LiMn2Ti2VO8 (P43212) was studied in r²SCAN+U, where its theoretical density equals 4.21 g/cm3 and its E_compound − E_competing phases equals 5 meV/atom.